1. UCdO4 (Cmmm), +0.8% uniaxial strain along [001]: DFT (PBEsol) lowest zone-center optical phonon frequency (negative if imaginary) 85.27 1/cm, average high-frequency dielectric constant 5.435, orientationally averaged refractive index in the long-wavelength limit 2.331
2. tetragonal Np (P4/nmm), +3% biaxial strain in the (001) plane: r2SCAN meta-GGA lowest zone-center optical phonon frequency (negative if imaginary) 62.85 1/cm
3. hexagonal ZnCN₂ (P6₃/mmc): PET-OMat-S (machine-learned potential) lowest zone-center optical phonon frequency (negative if imaginary) 47.23 1/cm
4. hexagonal FePtSi (P6₃/mmc): DFT (PBEsol) lowest zone-center optical phonon frequency (negative if imaginary) 77.00 1/cm
5. tetragonal KAlSe₂ (I4/mcm): PBEsol+D3(BJ) lowest zone-center optical phonon frequency (negative if imaginary) 88.56 1/cm
6. rhombohedral LiN₃ (R-3m): DFT (PBEsol) lowest zone-center optical phonon frequency (negative if imaginary) 114.1 1/cm, average high-frequency dielectric constant 2.830, orientationally averaged refractive index in the long-wavelength limit 1.682, Δn (n_e − n_o) 0.566
7. tetragonal Ru₁₂AlSi₃ (P4/mmm): MACE-MPA-0 (machine-learned potential) lowest zone-center optical phonon frequency (negative if imaginary) -77.43 1/cm
8. Nb6V7 (R-3m): PET-OMat-S (machine-learned potential) lowest zone-center optical phonon frequency (negative if imaginary) 91.36 1/cm
9. IrGe2 (Fm-3m): BEEF-vdW lowest zone-center optical phonon frequency (negative if imaginary) 155.5 1/cm
10. hexagonal ScCuPb (P6₃mc): PET-OMat-S (machine-learned potential) lowest zone-center optical phonon frequency (negative if imaginary) 71.37 1/cm
11. triclinic BaSbH (P1): SevenNet-0 (machine-learned potential) lowest zone-center optical phonon frequency (negative if imaginary) 60.34 1/cm
12. Sn5SSe4 (C2/m): SevenNet-0 (machine-learned potential) lowest zone-center optical phonon frequency (negative if imaginary) -63.40 1/cm
13. tetragonal MgZr₂Mo (P4/mmm): DFT (PBEsol) lowest zone-center optical phonon frequency (negative if imaginary) 98.68 1/cm
14. Y5Cu4Al (P4/mmm): PET-OMat-S (machine-learned potential) lowest zone-center optical phonon frequency (negative if imaginary) 46.41 1/cm
15. cubic Mn₃Si (Pm-3n): MACE-MPA-0 (machine-learned potential) lowest zone-center optical phonon frequency (negative if imaginary) 102.2 1/cm
16. Mg2Zn3S2Te3 (R3m): DFT (PBEsol) lowest zone-center optical phonon frequency (negative if imaginary) 24.82 1/cm